{"compound": "ZrIn3(100) surface", "space_group": "I4/mmm", "system": "thickness t = 4.2 Å", "method": "DFT-PBEsol", "surface energy per unit area [J m⁻²]": 1.3}
{"compound": "ScPd4Au3(100) surface", "space_group": "I4/mmm", "system": "thickness t = 8.2 Å", "method": "DFT-PBEsol", "surface energy per unit area [J m⁻²]": 1.6}